DFT results

formula & space group & theory & result \\
\hline
CMnN₂ & R3̄m & DFT (r2SCAN) & mean on site force constant (Mn) 114 N/m; mean on site force constant (C) 852 N/m; mean on site force constant (N) 474 N/m \\
ordered ZrBr₁.₅Cl₁.₅ & P6̄2m & r2SCAN+rVV10 & mean on site force constant (Zr) 200 N/m; mean on site force constant (Br) 79 N/m; mean on site force constant (Cl) 87 N/m \\
O₂Ta & Pbca & DFT (r2SCAN) & mean on site force constant (Ta) 404 N/m; mean on site force constant (O) 224 N/m \\
Cs2NaInCl6 & Fm-3m & r2SCAN+rVV10 & mean on site force constant (Cs) 23 N/m; mean on site force constant (Na) 42 N/m; mean on site force constant (In) 172 N/m; mean on site force constant (Cl) 57 N/m \\
In₇Pd₃ & Im3̄m & DFT (r2SCAN) & mean on site force constant (Pd) 109 N/m; mean on site force constant (In) 80 N/m \\
cubic Co₃Se₄ & - & DFT (r2SCAN) & mean on site force constant (Co) 187 N/m; mean on site force constant (Se) 164 N/m \\
Ba₆S₄Te & Cmcm & r2SCAN+rVV10 & mean on site force constant (Ba) 65 N/m; mean on site force constant (Te) 47 N/m; mean on site force constant (S) 64 N/m \\
K2PdSe2 & Immm & r2SCAN+rVV10 & mean on site force constant (K) 33 N/m; mean on site force constant (Pd) 166 N/m; mean on site force constant (Se) 104 N/m \\